{"compound": "SrCa3S4", "space_group": "Cmmm", "method": "WC", "reciprocal of the direction-averaged inverse hole effective mass [m₀]": 0.489}
{"compound": "NaLiHg2I6", "space_group": "Cm", "method": "r²SCAN+SOC", "reciprocal of the direction-averaged inverse hole effective mass [m₀]": 0.546}
{"compound": "In2BP3", "space_group": "I-4m2", "method": "AM05", "remark": "doubtful: the gap is so narrow that the bands may be inverted", "reciprocal of the direction-averaged inverse hole effective mass [m₀]": 0.172}
{"compound": "InGaSTe", "space_group": "Pm", "method": "TASK", "reciprocal of the direction-averaged inverse hole effective mass [m₀]": 0.715}
{"compound": "Cs2SrOsO6", "space_group": "Fm-3m", "method": "r2SCAN", "remark": "doubtful", "reciprocal of the direction-averaged inverse hole effective mass [m₀]": 3.905}
{"compound": "Cd8SeTe7", "space_group": "P-42m", "method": "PBEsol", "reciprocal of the direction-averaged inverse hole effective mass [m₀]": 0.133, "shear modulus (VRH average) [GPa]": 14.25, "E_VRH [GPa]": 38.46, "second-order elastic constant C11 [GPa]": 54.12, "second-order elastic constant C12 [GPa]": 36.82}
{"compound": "YHS2", "space_group": "Pmn21", "method": "r²SCAN+D3(BJ)", "reciprocal of the direction-averaged inverse hole effective mass [m₀]": 0.744, "highest Gamma-point phonon wavenumber of the calculated cell [1/cm]": 2639}
{"compound": "GeSnS2", "space_group": "Amm2", "method": "rVV10", "reciprocal of the direction-averaged inverse hole effective mass [m₀]": 0.187}
{"compound": "Cd2HfO4", "space_group": "Cmmm", "method": "r2SCAN", "remark": "doubtful", "reciprocal of the direction-averaged inverse hole effective mass [m₀]": 1.790}
{"compound": "KScTeSe", "space_group": "P1", "method": "r2SCAN", "reciprocal of the direction-averaged inverse hole effective mass [m₀]": 0.390, "highest Gamma-point phonon wavenumber of the calculated cell [1/cm]": 259.4, "alloy formation enthalpy from the R-3m parent compounds KScSe2 and KScTe2 [meV atom⁻¹]": 18.89}
{"compound": "YAuSe2", "space_group": "R-3m", "method": "PBEsol", "reciprocal of the direction-averaged inverse hole effective mass [m₀]": 0.387, "shear modulus (VRH average) [GPa]": 7.13, "E_VRH [GPa]": 20.43, "second-order elastic constant C11 [GPa]": 53.25, "second-order elastic constant C12 [GPa]": 28.68}
{"compound": "InGa2Al2As5", "space_group": "I-4m2", "method": "PBEsol", "reciprocal of the direction-averaged inverse hole effective mass [m₀]": 0.117, "shear modulus (VRH average) [GPa]": 37.43, "E_VRH [GPa]": 94.74, "second-order elastic constant C11 [GPa]": 124.7, "second-order elastic constant C12 [GPa]": 26.78}
{"compound": "Mg2Zn3O5", "space_group": "Imm2", "method": "TASK", "reciprocal of the direction-averaged inverse hole effective mass [m₀]": 1.260}
{"compound": "Sr4Y3Sc5O16", "space_group": "Pm", "method": "HSE06", "reciprocal of the direction-averaged inverse hole effective mass [m₀]": 2.041, "alloy formation enthalpy from the Pnma parent compounds SrY2O4 and SrSc2O4 [meV atom⁻¹]": 18.91}
{"compound": "BaSr2CaTe4", "space_group": "P2/m", "method": "rev-vdW-DF2", "reciprocal of the direction-averaged inverse hole effective mass [m₀]": 0.279, "shear modulus (VRH average) [GPa]": 23.19, "E_VRH [GPa]": 57.46, "polycrystalline Poisson's ratio ν (Hill average)": 0.239, "polycrystalline longitudinal sound velocity [km s⁻¹]": 3.759}
{"compound": "BiSb3Te6", "space_group": "Pm", "method": "AK13", "reciprocal of the direction-averaged inverse hole effective mass [m₀]": 0.121}